Crystal & Space group & Case & Functional & Remark & Result \\
\hline
Cu$_{2}$AlGaSeTe$_{3}$ & Cm & - & MACE-MPA-0 (machine-learned potential) & - & transverse speed of sound in a polycrystal 1.974 km/s; elastic Debye temperature 219.5 K \\
Ca$_{2}$MnO$_{4}$ & - & film with its surfaces parallel to the (010) planes, roughly 14 angstroms thick, using the ordered phase's crystallographic axes & PBEsol & - & largest spin moment on one atom 2.566 μB \\
ZnBi$_{2}$F$_{12}$ & P-1 & 2D sheet, 1-layer slab & rVV10 & - & electron affinity 8.43 eV \\
LaGa$_{4}$Al & Cmcm & (110) facet, d$_{slab}$ = 4.3 Å & r2SCAN & - & density of states within about 0.2 eV of the Fermi level 0.437 states/eV per atom \\
HfNb$_{2}$Si$_{2}$ & P4/mbm & (100) facet, d$_{slab}$ = 3.4 Å & HSE06 & doubtful: it includes the strain energy of another functional's geometry & surface energy 2.93 J/m² \\
ordered Sn$_{0.125}$Si$_{0.875}$ & P2$_{1}$/m & - & GFN1-xTB (tight binding) & - & density of states within about 0.4 eV of the Fermi level 0.158 states/eV per atom \\
CrRh & Cmmm & (100) facet, d$_{slab}$ = 5.7 Å & r2SCAN & - & mean distance to the nearest neighbour 2.276 Å; distance between the film's outermost nuclei 4.859 Å \\
InSbSe2 & R-3m & (10-10) surface, 7.2 Å film & TASK & - & calculated band gap 0.96 eV \\